Compound, Symmetry, System, Method, Remark, Net magnetic moment [μB/atom]
Fe2PtNiSi4, Amm2, -, DFT (r2SCAN), -, 0.36
hexagonal USi₂, -, (101̄0) in-plane biaxial strain of +1%, WC, -, 0.50
orthorhombic Cu₇Co₅, Cmmm, -, DFT (r2SCAN), -, 0.77
cubic SnCoAu₂, F4̄3m, -, AM05, -, 0.34
TiTa4Fe5, P4/mmm, +2.4% biaxial strain in the (001) plane, DFT (r2SCAN), doubtful, 0.40
tetragonal Fe₂WCSn, P4/mmm, (001) in-plane biaxial strain of +1%, BLYP, -, 0.73
tetragonal USbS, P4/nmm, -, DFT (r2SCAN), -, 0.95
Sc3Fe2Ru6Ni, R-3m, -, EV93, -, 0.35
tetragonal NiPt₂CoFe₆, P4mm, -, DFT (LDA), -, 1.88
RbKMoCl4Br2, C2, "+2.4% uniaxial strain along [001], other dimensions held", DFT (PBEsol), -, 0.22
rhombohedral Ni₂Co₂Fe, R3m, -, mBEEF, -, 1.55
tetragonal RhU₂C₂, I4/mmm, -, DFT (LDA), -, 0.25